## AgCuTi [P3m1]
PBEsol results
elastic stiffness constant C13: 95.72 GPa
elastic stiffness constant C33: 215.0 GPa
elastic stiffness constant C44: 40.57 GPa
intraband plasma frequency ωp (isotropic average): 4.808 eV
unscreened plasma energy in the basal plane: 5.287 eV
intraband plasma frequency ωp (E ∥ c): 3.668 eV

## BeCdSSe [#156]
PBEsol results
elastic stiffness constant C13: 42.44 GPa
elastic stiffness constant C33: 160.7 GPa
elastic stiffness constant C44: 23.42 GPa
Poisson's ratio (Voigt–Reuss–Hill average): 0.322
longitudinal sound velocity vl (polycrystalline): 4.528 km s⁻¹
transverse wave speed cT in a polycrystalline solid: 2.320 km s⁻¹

## MgHgS2 [#115], +1% equibiaxial strain in (001)
PBEsol results
elastic stiffness constant C13: 50.21 GPa
elastic stiffness constant C33: 60.25 GPa
elastic stiffness constant C44: 24.24 GPa
strain energy: 0.669 meV atom⁻¹
average in-plane stress (σxx + σyy)/2 (tensile > 0): 0.448 GPa
Poisson's ratio (Voigt–Reuss–Hill average): 0.366

## AlB2-type YB2 [P6/mmm]
LDA results
elastic stiffness constant C13: 93.98 GPa
elastic stiffness constant C33: 368.8 GPa
elastic stiffness constant C44: 180.4 GPa
Poisson's ratio (Voigt–Reuss–Hill average): 0.148
longitudinal sound velocity vl (polycrystalline): 8.741 km s⁻¹
transverse wave speed cT in a polycrystalline solid: 5.617 km s⁻¹

## TaNbW2 [#123]
PBEsol results
elastic stiffness constant C13: 186.2 GPa
elastic stiffness constant C33: 402.4 GPa
elastic stiffness constant C44: 72.15 GPa
intraband plasma frequency ωp (isotropic average): 8.189 eV
unscreened plasma energy in the basal plane: 8.161 eV
intraband plasma frequency ωp (E ∥ c): 8.243 eV

## GaAlN2 [#156], +1.2% equibiaxial strain in (0001)
PBEsol results
elastic stiffness constant C13: 91.97 GPa
elastic stiffness constant C33: 353.4 GPa
elastic stiffness constant C44: 99.62 GPa
strain energy: 4.029 meV atom⁻¹
average in-plane stress (σxx + σyy)/2 (tensile > 0): 5.086 GPa
Poisson's ratio (Voigt–Reuss–Hill average): 0.246

## RuCuTi2 [#123]
r2SCAN results
elastic stiffness constant C13: 136.9 GPa
elastic stiffness constant C33: 225.7 GPa
elastic stiffness constant C44: 71.09 GPa
intraband plasma frequency ωp (isotropic average): 4.269 eV
unscreened plasma energy in the basal plane: 4.098 eV
intraband plasma frequency ωp (E ∥ c): 4.591 eV

## TiSnC2 [#115]
PBEsol results
elastic stiffness constant C13: 117.3 GPa
elastic stiffness constant C33: 199.4 GPa
elastic stiffness constant C44: 58.25 GPa
Poisson's ratio (Voigt–Reuss–Hill average): 0.341
longitudinal sound velocity vl (polycrystalline): 6.332 km s⁻¹
transverse wave speed cT in a polycrystalline solid: 3.111 km s⁻¹

## AuPd2In [#156]
PBEsol results
elastic stiffness constant C13: 129.0 GPa
elastic stiffness constant C33: 243.6 GPa
elastic stiffness constant C44: 42.37 GPa
intraband plasma frequency ωp (isotropic average): 5.482 eV
unscreened plasma energy in the basal plane: 5.563 eV
intraband plasma frequency ωp (E ∥ c): 5.316 eV

## TiAlRu2 [#123]
PBEsol results
elastic stiffness constant C13: 149.3 GPa
elastic stiffness constant C33: 388.7 GPa
elastic stiffness constant C44: 84.75 GPa
Poisson's ratio (Voigt–Reuss–Hill average): 0.300
longitudinal sound velocity vl (polycrystalline): 6.609 km s⁻¹
transverse wave speed cT in a polycrystalline solid: 3.531 km s⁻¹

## HfWN [P3m1]
PBEsol results
elastic stiffness constant C13: 185.6 GPa
elastic stiffness constant C33: 470.6 GPa
elastic stiffness constant C44: 129.4 GPa
intraband plasma frequency ωp (isotropic average): 5.091 eV
unscreened plasma energy in the basal plane: 4.894 eV
intraband plasma frequency ωp (E ∥ c): 5.464 eV

## HfTiC [#160]
PBEsol results
elastic stiffness constant C13: 72.73 GPa
elastic stiffness constant C33: 231.3 GPa
elastic stiffness constant C44: 58.52 GPa
intraband plasma frequency ωp (isotropic average): 3.724 eV
unscreened plasma energy in the basal plane: 3.995 eV
intraband plasma frequency ωp (E ∥ c): 3.110 eV

## Al3P2As [#156]
PBE results
elastic stiffness constant C13: 39.08 GPa
elastic stiffness constant C33: 153.6 GPa
elastic stiffness constant C44: 39.12 GPa
Poisson's ratio (Voigt–Reuss–Hill average): 0.259
hardness (Vickers, empirical estimate): 6.690 GPa
longitudinal sound velocity vl (polycrystalline): 7.017 km s⁻¹